First-principles data

r2SCAN+rVV10 predicts that BiPtBa in P213 has a net spin moment of 0.00 μ_B/atom.
r2SCAN+rVV10 gives CrBi2S4Cl in C2/m an average electron effective mass of 0.98 m_e.
r2SCAN gives CrKH3 in Pm-3m a ρ_calc of 2.67 g/cc, a decomposition energy (negative if stable) of 57 meV/atom, an atomisation energy per atom of 2.43 eV atom⁻¹ and a D(EF) of 0.11 per eV per atom.
LDA predicts that Pd3Ni3Si2P in P-62m has a ρ_calc of 9.02 g/cc and a D(EF) of 0.20 per eV per atom.